DFT results

Compound & Case & Functional & Remark & Result \\
\hline
Al(CH3)3 adsorbed on Mo(321) precovered with 5.4 Al per nm² & 1.11 nm² cell & rev-vdW-DF2 & this method missed its lab check on clean surfaces; an adsorbed state may be short-lived; it may split as it lands & ΔE$_{ads}$ (negative for stable adsorption) -1.62 eV; change in E$_{ads}$ with respect to the pristine surface (positive = less strongly bound) 0.84 eV \\
AlH$_{3}$* on Al/Cu-terminated θ-CuAl$_{2}$(101) & - & optB88-vdW//rev-vdW-DF2 & the same calculation in rev-vdW-DF2 missed its lab check & ΔE$_{ads}$ (negative for stable adsorption) -1.55 eV; formation energy with respect to solid Al and gas-phase H$_{2}$ -0.34 eV \\
IrCp(CO)2 adsorbed on Ir(211) precovered with 5.5 H per nm² & surface cell area 1.82 nm² & rev-vdW-DF2 & this method missed its lab check on clean surfaces; an adsorbate's ring lies on the surface, and has nearly left its metal & ΔE$_{ads}$ (negative for stable adsorption) -3.63 eV \\
CH3 adsorbed on Ru(10-15) precovered with 1.2 dmbd per nm² & 1.69 nm² cell, dmbd: 2,3-dimethylbutadiene & optB88-vdW//rev-vdW-DF2 & the same calculation in rev-vdW-DF2 missed its lab check on clean surfaces & ΔE$_{ads}$ (negative for stable adsorption) -2.57 eV \\